Simulation summary

Within r²SCAN, the Mg-vacancy pair (Mg_{Al}–V_{Al}) in AlN (aluminum nitride) (total magnetization (μB): 3 for q = -1, 2 for q = -2) (remark: the spin is unsure; the pair isn't bound at some charges; such values missed their lab check) is found to have a FWHM at 0 K of the luminescence from electron capture by a centre of charge -1 of 0.46 eV and an emission FWHM at 0 K for hole capture in charge state -2 of 0.47 eV.
The S-H pair (S_{N}–H_{i}) in GaN (gallium nitride) (total spin moment of 1 μB in the +1 charge state and 0 μB in the 0 charge state, with a metastable structure in the +1 charge state) was studied in r²SCAN (remark: one charge is never the lowest (negative U); the pair isn't bound at some charges; such values missed their lab check), where its FWHM at 0 K of the luminescence from electron capture by a centre of charge +1 equals 0.53 eV.
The Al-H pair (Al_{Si}–H_{i}) in 4H-silicon carbide (space group P63mc) (Si(k) site, total magnetization 1 μ_B (q = -1) and 0 μ_B (q = -2)) was studied in HSE06 (remark: one charge is never the lowest (negative U); the pair isn't bound at some charges; such values missed their lab check), where its emission FWHM at 0 K for hole capture in charge state -2 equals 0.48 eV.
Within r²SCAN, a Hg-for-Ti substitution in tetragonal strontium titanate (space group I4/mcm) (total magnetization (μB): 1 for q = -1, 0 for q = -2) (remark: one charge is never the lowest (negative U); depends on the cell's size; may include a distortion of the host itself; such values missed their lab check) is found to have a FWHM at 0 K of the luminescence from electron capture by a centre of charge -1 of 0.42 eV.
Within HSE06, the P-Sn pair (P_{Si}–Sn_{Si}) in α-quartz silica (total spin moment of 1 μB in the 0 charge state and 0 μB in the -1 charge state, with a metastable structure in the -1 charge state) (remark: such values missed their lab check) is found to have a FWHM at 0 K of the luminescence from electron capture by a centre of charge 0 of 0.60 eV and an emission FWHM at 0 K for hole capture in charge state -1 of 0.59 eV.
Within DD-r2SCAN, a Pt substitutional in diamond (carbon) (total magnetization (μB): 0 for q = +2, 1 for q = +1) (remark: such values missed their lab check) is found to have a FWHM at 0 K of the luminescence from electron capture by a centre of charge +2 of 0.21 eV and an emission FWHM at 0 K for hole capture in charge state +1 of 0.22 eV.
Within DD-r2SCAN, a Si-for-Y substitution in cubic yttrium oxide (Y site in a shell of 6 O, mean radius 2.28 Å, charge states 0 and -1 with net moments of 1 μB and 0 μB respectively, the 0 state being metastable) (remark: it has rearranged away from the named sites; one charge is never the lowest (negative U); the host also self-traps holes; such values missed their lab check) is found to have an emission FWHM at 0 K for hole capture in charge state -1 of 0.63 eV.
Within HSE06, the Hf-H pair (Hf_{Al}–H_{i}) in alpha-alumina (total magnetization (μB): 0 for q = 0, 1 for q = -1) (remark: such values missed their lab check) is found to have an emission FWHM at 0 K for hole capture in charge state -1 of 0.73 eV.